MgAl3SiP5 (P2_1) | DFT-r2SCAN | electronic permittivity by r2SCAN: 7.52
HgGeF6 (P-1) | DFT-r2SCAN | electronic permittivity by r2SCAN: 2.72
Rb4Bi3SbF16 (P1) | DFT-r2SCAN | electronic permittivity by r2SCAN: 2.67
ScAsS3 (Cmc2_1) | DFT-r2SCAN | electronic permittivity by r2SCAN: 9.00
NaLiV2Mo2O12 (R3) | DFT-r2SCAN | electronic permittivity by r2SCAN: 5.40
TlIn2P3S12 (C2) | DFT-r2SCAN | electronic permittivity by r2SCAN: 5.73
ordered Sc0.125Al0.875N (Cm) | DFT-r2SCAN | electronic permittivity by r2SCAN: 4.52
MgSiXe4F14 (I4) | DFT-r2SCAN | electronic permittivity by r2SCAN: 2.37